Relaxed structures from a DFT study of interstitial O near the interface of SiO2 on 4H-SiC(11-20)

They can include metastable forms and reference structures, such as a clean host or a free molecule. Learned potentials proposed many of the starting structures, and made any amorphous part.

A periodic cell (C160H8O115Si212, charge -2), relaxed in HSE06:
495
Lattice="10.6618 10.0772 0 -10.6618 10.0772 0 0.455 0.5969 26.1351" pbc="T T T"
C -2.559 12.19 0.535
C 8.104 12.188 0.536
C -4.247 9.518 0.614
C 6.418 9.516 0.618
Si -7.862 10.227 0.632
Si 2.8 10.224 0.631
C -7.837 12.151 0.593
C 2.827 12.151 0.591
Si 4.571 5.186 0.741
C -6.113 7.074 0.662
C 4.551 7.073 0.666
C -0.613 7.22 0.736
Si -4.319 7.618 0.672
Si 6.343 7.617 0.677
C 1.076 9.512 0.741
Si -2.545 10.283 0.727
Si 8.118 10.283 0.729
Si 4.572 15.262 0.735
C -0.612 17.296 0.747
Si 1.023 2.636 0.783
C 0.935 4.53 0.791
C -4.327 4.592 0.832
Si -0.741 5.35 0.801
C -9.583 9.512 0.755
Si 1.024 12.711 0.78
Si -4.332 12.801 0.785
Si 6.33 12.8 0.784
C 0.936 14.607 0.787
C -4.326 14.671 0.836
Si -0.739 15.426 0.804
Si 1.174 7.668 0.902
Si 1.174 17.746 0.901
Si -1.641 2.725 2.149
Si 0.128 0.168 2.232
C -3.392 7.105 2.222
C 7.274 7.104 2.228
Si -1.612 7.768 2.236
C -6.989 9.614 2.197
C 3.676 9.613 2.195
C -1.648 9.656 2.23
C 9.019 9.652 2.232
Si -5.213 10.223 2.168
Si 0.129 10.243 2.219
Si 5.449 10.22 2.168
Si -6.965 12.743 2.197
Si 3.697 12.74 2.196
Si -1.641 12.802 2.15
C 3.685 14.625 2.246
Si -1.613 17.844 2.244
C 0.12 2.051 2.268
C 3.683 4.548 2.252
C -1.635 4.614 2.274
Si -3.411 5.222 2.322
Si 1.909 5.162 2.306
Si -6.943 7.711 2.256
Si 3.717 7.708 2.263
C -5.202 12.111 2.263
C 0.12 12.13 2.262
C 5.461 12.108 2.263
C -1.633 14.695 2.279
Si 1.914 15.237 2.298
Si -3.411 15.298 2.327
C 1.983 7.03 2.378
C 1.985 17.107 2.376
C -4.307 9.614 3.722
C 1.028 9.609 3.739
C 6.365 9.61 3.721
C -7.87 12.133 3.743
C 2.794 12.136 3.743
C -2.531 12.164 3.719
C 8.132 12.15 3.716
Si 1.012 2.68 3.805
C -4.314 4.566 3.815
C 1.016 4.558 3.827
Si -0.752 5.209 3.817
Si 4.576 5.199 3.797
C -6.052 7.097 3.771
C -0.748 7.109 3.766
C 4.615 7.096 3.779
Si -4.286 7.729 3.769
Si 1.037 7.716 3.848
Si 6.379 7.728 3.774
C -9.634 9.604 3.764
Si -7.863 10.242 3.753
Si 2.8 10.239 3.755
Si -2.531 10.267 3.77
Si 8.129 10.263 3.762
Si -4.311 12.756 3.791
Si 1.012 12.759 3.8
Si 6.353 12.754 3.789
C -4.313 14.647 3.822
C 1.021 14.641 3.82
Si -0.747 15.29 3.816
Si 4.58 15.275 3.788
C -0.741 17.19 3.784
Si 1.04 17.793 3.83
Si 0.135 0.161 5.312
C 0.13 2.046 5.326
Si -1.647 2.676 5.29
C -1.651 4.543 5.318
C 3.686 4.57 5.323
Si -3.415 5.202 5.34
C -3.421 7.098 5.297
C 7.262 7.103 5.309
Si -6.958 7.72 5.312
Si -1.645 7.717 5.305
Si 3.686 7.72 5.321
C -6.978 9.608 5.287
C -1.647 9.624 5.299
C 3.712 9.613 5.281
C 9.017 9.618 5.299
Si -5.204 10.239 5.285
Si 5.472 10.239 5.283
Si 0.144 10.264 5.287
C -5.201 12.134 5.315
C 5.47 12.134 5.315
C 0.121 12.155 5.314
Si -6.977 12.76 5.299
Si -1.645 12.778 5.292
Si 3.691 12.763 5.298
C -1.641 14.664 5.332
C 3.693 14.654 5.317
Si -3.416 15.285 5.344
Si 1.917 15.276 5.346
C 1.926 17.173 5.349
Si -1.633 17.806 5.32
Si 1.909 5.219 5.356
C 1.918 7.104 5.363
C 1.083 9.703 6.743
Si -0.759 5.186 6.848
C -0.795 7.022 6.764
C -6.071 7.101 6.839
C 4.606 7.096 6.836
Si 6.365 7.724 6.842
C -9.639 9.608 6.849
C -4.326 9.613 6.816
C 6.357 9.612 6.83
Si -7.861 10.237 6.837
Si 8.129 10.244 6.842
Si -2.556 10.267 6.838
Si 2.815 10.263 6.817
C -7.863 12.127 6.833
C 8.129 12.132 6.836
C -2.539 12.161 6.823
C 2.814 12.159 6.834
Si 1.021 2.68 6.865
C -4.303 4.573 6.868
C 1.025 4.554 6.873
Si 4.581 5.202 6.861
Si -4.285 7.723 6.854
Si 1.016 12.747 6.875
Si -4.309 12.764 6.855
Si 6.356 12.763 6.858
C 1.028 14.649 6.872
C -4.306 14.653 6.868
Si -0.746 15.281 6.867
Si 4.588 15.286 6.857
C -0.742 17.179 6.853
Si 1.034 17.798 6.872
Si 0.984 7.767 6.953
C 0.129 2.053 8.405
Si -1.646 2.685 8.385
C 3.71 4.538 8.39
C -1.639 4.558 8.394
Si -3.402 5.225 8.398
Si 1.938 5.183 8.406
C 2.023 7.019 8.4
C -3.393 7.109 8.38
C 7.258 7.101 8.379
Si -6.959 7.719 8.376
Si 3.713 7.71 8.376
Si -1.535 7.768 8.389
O 0.142 8.395 8.394
C -6.976 9.607 8.375
C 3.687 9.613 8.375
C 9.018 9.612 8.379
C -1.763 9.705 8.379
Si -5.193 10.235 8.376
Si 0.131 10.159 8.392
Si 5.456 10.242 8.376
C -5.192 12.128 8.393
C 0.129 12.135 8.406
C 5.468 12.139 8.393
Si -6.967 12.745 8.375
Si -1.635 12.751 8.385
Si 3.692 12.772 8.374
C -1.639 14.652 8.393
C 3.698 14.659 8.39
Si -3.411 15.282 8.397
Si 1.92 15.279 8.405
C 1.925 17.177 8.399
Si -1.633 17.801 8.387
Si 0.131 20.32 8.39
Si 0.983 7.77 9.848
Si 1.017 2.684 9.949
C -4.297 4.574 9.935
C 1.031 4.556 9.945
Si -0.754 5.183 9.942
Si 4.586 5.202 9.921
C -6.065 7.098 9.902
C 4.612 7.094 9.905
Si -4.278 7.724 9.905
Si 6.371 7.725 9.915
C -9.647 9.615 9.93
C -4.332 9.616 9.931
C 6.352 9.615 9.916
Si -7.868 10.236 9.915
Si 8.124 10.242 9.914
Si -2.56 10.265 9.92
Si 2.806 10.263 9.934
C -7.871 12.123 9.901
C 8.122 12.132 9.925
C -2.546 12.16 9.938
C 2.806 12.156 9.9
Si -4.314 12.765 9.937
Si 1.011 12.751 9.941
Si 6.35 12.765 9.935
C -4.3 14.654 9.934
C 1.033 14.652 9.945
Si -0.741 15.281 9.919
Si 4.593 15.285 9.925
C -0.734 17.178 9.919
Si 1.036 17.802 9.93
C -0.787 7.018 10.013
C 1.071 9.716 10.04
C 1.923 7.111 11.447
C 7.289 7.105 11.442
Si -6.954 7.711 11.425
Si 3.69 7.712 11.416
Si -6.995 12.759 11.428
Si 3.673 12.762 11.428
C 0.111 2.07 11.512
Si -1.663 2.675 11.468
C -1.637 4.543 11.473
C 3.694 4.561 11.457
Si -3.402 5.204 11.466
Si 1.924 5.229 11.465
C -3.394 7.101 11.456
Si -1.618 7.721 11.475
C -6.989 9.6 11.458
C -1.654 9.623 11.456
C 3.701 9.605 11.463
C 9.01 9.618 11.451
Si -5.226 10.249 11.453
Si 5.45 10.249 11.454
Si 0.131 10.28 11.499
C -5.221 12.143 11.48
C 5.45 12.143 11.48
C 0.103 12.18 11.527
Si -1.661 12.778 11.465
C 3.701 14.644 11.463
C -1.627 14.665 11.457
Si -3.403 15.286 11.46
Si 1.933 15.285 11.473
C 1.932 17.18 11.46
Si -1.607 17.809 11.454
Si 0.122 20.331 11.469
C -6.016 7.036 12.903
C 4.653 7.036 12.893
Si 6.383 7.739 12.945
C -7.931 12.111 12.908
C 2.733 12.113 12.907
C -4.285 4.568 13.024
C 1.079 4.621 13.046
Si -0.715 5.229 12.967
Si 4.595 5.162 12.992
C -0.71 7.111 13.027
Si -4.283 7.741 12.951
Si 1.075 7.745 12.991
C -4.36 9.632 12.989
C 0.999 9.624 13.039
C 6.313 9.628 12.987
Si -7.899 10.233 12.983
Si -2.574 10.224 12.98
Si 2.765 10.229 12.982
Si 8.086 10.221 12.983
C -2.582 12.126 12.998
C 8.082 12.112 13.002
Si -4.334 12.764 13.031
Si 6.33 12.762 13.033
C -4.284 14.649 13.015
Si 4.599 15.238 13.001
Si -0.709 15.311 12.963
C -0.703 17.192 13
Si 1.076 17.821 13.006
C 0.999 19.695 13.008
Si 1.015 2.727 13.054
Si 1.014 12.805 13.061
C 1.084 14.705 13.052
Si -1.686 2.73 14.439
Si -6.805 7.688 14.392
Si 3.858 7.684 14.385
Si -7.096 12.676 14.424
Si 3.567 12.672 14.423
Si -1.685 12.809 14.436
C -1.63 4.609 14.482
Si -3.379 5.304 14.495
C -3.404 7.165 14.504
C 2.077 7.211 14.529
C 7.264 7.163 14.496
Si -1.64 7.704 14.533
C -6.949 9.529 14.483
C 3.717 9.527 14.481
C -1.678 9.562 14.475
C 8.991 9.555 14.463
Si 0.036 10.216 14.523
Si 10.696 10.22 14.502
C -1.625 14.692 14.473
Si -3.378 15.381 14.487
C 2.075 17.29 14.532
Si -1.639 17.78 14.516
C 0.06 2.04 14.587
C 3.721 4.501 14.581
Si 1.987 5.334 14.584
Si -5.219 10.226 14.568
Si 5.445 10.222 14.567
C -5.31 12.123 14.561
C 0.06 12.119 14.598
C 5.354 12.12 14.561
C 3.722 14.576 14.585
Si 1.992 15.408 14.591
H -2.176 9.94 15.374
H 8.494 9.933 15.363
H -7.786 12.168 15.626
H 2.879 12.166 15.628
O -5.91 7.275 15.734
O 4.76 7.275 15.729
O 0.958 5.069 15.819
O -7.607 9.488 15.792
O -4.472 9.474 15.83
O 3.052 9.488 15.786
O 6.202 9.473 15.826
O 0.962 15.146 15.823
O -0.962 17.006 15.846
O -4.236 5.016 15.86
Si -0.648 5.319 15.907
O -0.979 6.923 15.87
Si 1.783 8.414 15.946
O 0.553 9.466 15.884
O -5.189 12.775 15.857
O 5.479 12.772 15.856
O -4.233 15.092 15.851
Si -0.644 15.399 15.9
Si 1.783 18.496 15.948
O 0.56 19.551 15.859
O 0.342 2.437 15.976
Si -4.374 7.829 15.962
Si 6.293 7.829 15.958
O -2.208 12.432 15.965
O 8.464 12.415 15.969
O 0.334 12.524 15.988
Si -5.675 14.362 15.971
Si 4.988 14.357 15.974
Si -0.963 2.815 16.93
Si -0.977 12.904 16.932
O -1.048 4.429 17.217
O -1.057 14.521 17.212
O 1.675 7.625 17.347
O 1.663 17.713 17.349
O 4.364 4.6 17.418
O -3.743 7.507 17.43
O 6.93 7.507 17.425
O 4.357 14.672 17.418
O -0.955 2.083 18.338
O -0.981 12.175 18.34
Si 1.719 7.803 18.941
Si -3.514 8.133 18.913
Si 7.153 8.129 18.911
Si 1.715 17.888 18.944
O -2.074 8.885 18.982
O 8.592 8.883 18.986
Si -6.114 14.358 18.977
Si 4.542 14.361 18.978
O -7.375 8.053 19.241
O 3.289 8.052 19.245
O -4.82 9.062 19.163
O 5.845 9.055 19.161
O 0.609 8.916 19.346
O -6.665 12.896 19.294
O 4.002 12.897 19.3
O -4.555 14.404 19.369
O 6.101 14.417 19.372
O 0.611 19.006 19.351
O -6.956 10.445 19.628
O 3.714 10.445 19.631
O 1.39 6.481 19.828
O 1.382 16.566 19.828
Si -1.338 2.135 19.899
O 3.733 5.325 19.874
Si -6.269 9.035 19.868
Si 4.397 9.033 19.869
Si -1.345 12.209 19.904
O 3.72 15.406 19.868
Si -0.841 9.22 19.997
Si -0.841 19.303 20.004
O -3.477 7.087 20.136
O 7.192 7.082 20.133
O 7.775 12.565 20.126
O -2.894 12.55 20.152
O 1.716 2.005 20.27
Si -7.357 11.834 20.258
Si 3.308 11.833 20.261
O 1.72 12.083 20.269
O -0.979 10.754 20.446
O 9.673 10.758 20.455
Si 6.874 13.788 20.645
O -0.487 3.217 20.737
O -0.49 13.291 20.736
Si -3.79 13.784 20.653
Si 2.462 5.717 20.78
Si 2.453 15.798 20.779
Si 0.994 2.997 21.319
O -2.932 4.884 21.33
Si 0.992 13.073 21.317
O -2.93 14.958 21.331
O 1.747 4.419 21.398
O -0.94 8.431 21.393
O -6.083 8.667 21.427
O 4.586 8.665 21.429
O 1.738 14.499 21.396
O -0.932 18.512 21.399
Si -3.496 6.369 21.582
Si -3.489 16.444 21.582
O -6.928 11.868 21.809
O 3.736 11.868 21.813
O -4.847 13.327 21.76
O 5.827 13.314 21.754
O 3.021 6.621 22.006
O 3.014 16.701 22.004
O -5.013 6.38 22.155
O 5.657 6.381 22.157
Si -6.264 7.38 22.388
Si 4.404 7.379 22.391
O -2.56 7.026 22.719
Si -5.653 12.297 22.683
Si 5.015 12.294 22.683
O -2.551 17.101 22.717
O 1.018 2.325 22.798
Si -1.676 8.371 22.822
O 1.017 12.403 22.795
Si -1.671 18.446 22.826
O -4.748 11.02 23.007
O 5.915 11.015 23.011
O -2.67 9.595 23.139
O 7.995 9.591 23.143
O -6.274 7.887 23.914
O 4.394 7.884 23.918
Si 7.204 10.748 23.95
Si -3.459 10.751 23.946
O -0.535 8.288 23.967
O -2.573 12.11 23.952
O 8.09 12.106 23.953
O -6.13 12.992 24.044
O 4.54 12.996 24.041
O -0.531 18.363 23.975
O -0.618 3.771 24.069
O -0.617 13.851 24.07
Si 0.863 3.143 24.183
Si 0.864 13.22 24.181
O 2.229 4.027 24.36
O 2.231 14.101 24.356
O -3.063 4.557 24.458
O -3.062 14.638 24.461
Si -2.01 3.304 24.779
Si -2.01 13.383 24.779
Si 3.641 3.667 25.145
Si 3.643 13.742 25.141
Si -6.705 8.345 25.393
Si 3.958 8.343 25.395
Si -0.359 8.977 25.414
O -4.176 10.472 25.395
O 6.488 10.47 25.4
Si -0.361 19.053 25.422
Si -2.892 5.785 25.533
O -3.217 7.403 25.477
O 7.449 7.404 25.482
O -6.792 9.982 25.492
O 0.966 9.951 25.531
O 3.874 9.98 25.49
O -1.516 10.109 25.535
O 9.145 10.107 25.538
O 4.322 15.168 25.547
Si -2.891 15.863 25.537
O 0.961 20.03 25.548
O 0.77 2.453 25.645
O 4.324 5.089 25.552
O 0.77 12.531 25.642
O -1.284 5.639 25.699
O 2.471 7.741 25.714
H -4.645 12.969 25.748
H 6.017 12.966 25.748
O -1.283 15.718 25.703
O 2.468 17.821 25.713
H 1.917 5.528 26.059
H 1.915 15.604 26.052
